First-principles data

PBEsol gives In3SSe3Zn (space group Pm-3m) a B_0 of 66 GPa. PET-OMAD-S (machine-learned potential) gives C4MoTaV2 (space group C2/m) a B_0 of 294 GPa. PET-OMat-S (machine-learned potential) gives GeNi2Si (space group Pmc21) a B_0 of 148 GPa. PET-OMat-S+D3(BJ) (machine-learned potential) predicts that Ga6In2Se5Te3 (space group P3m1) has a B_0 of 28 GPa. r2SCAN predicts that ZnCdSn2O6 (space group R3) has a B_0 of 155 GPa. PET-OMat-S (machine-learned potential) gives In4AlGaAs2Sb4 (space group Cm) a B_0 of 43 GPa. PET-OMat-S (machine-learned potential) predicts that Al5As5GaP (space group Pm) has a B_0 of 68 GPa. MACE-MPA-0 (machine-learned potential) gives Ta2NbCN2 (space group Amm2) a B_0 of 284 GPa. PET-OMat-S+D3(BJ) (machine-learned potential) gives HfS5Se5Sn3Zr (space group P3m1) a B_0 of 36 GPa. PBE gives Ge3Si5 (space group Pm) a B_0 of 78 GPa. PBEsol gives Ru2GeSi (space group P21) a B_0 of 212 GPa. PET-OMat-S (machine-learned potential) gives Ge2Ni3PdPt2Si (space group Pm) a B_0 of 172 GPa. PBEsol predicts that Ga2InSb3 (space group I-4m2) has a B_0 of 48 GPa. MACE-MPA-0 (machine-learned potential) gives N3Ti2Zr (space group C2/c) a B_0 of 243 GPa. SevenNet-0 (machine-learned potential) gives Al2Mo3W (space group P2/m) a B_0 of 197 GPa. MACE-MPA-0 (machine-learned potential) predicts that CdCsN2Y (space group P-4m2) has a B_0 of 44 GPa. PET-MAD-S 1.6 (machine-learned potential) predicts that Cd3MgSe8Zn4 (space group P3m1) has a B_0 of 53 GPa. MACE-MPA-0 (machine-learned potential) predicts that HfTi4N5 (space group I4/m) has a B_0 of 255 GPa. PBEsol gives AlAs6Ga5 (space group P31m) a B_0 of 71 GPa. r2SCAN predicts that Na2H6SeSO10 (space group P1) has a B_0 of 28 GPa. PET-OMat-S (machine-learned potential) predicts that LaPd3Pt2 (space group P6/mmm) has a B_0 of 139 GPa. MACE-MPA-0 (machine-learned potential) predicts that Al2As5GaIn2 (space group C2) has a B_0 of 63 GPa. Stillinger-Weber (force field) gives Cd2S3Se4Te3Zn8 (space group Pm) a B_0 of 72 GPa. PBEsol predicts that Th2Al (space group I4/mcm) has a B_0 of 73 GPa.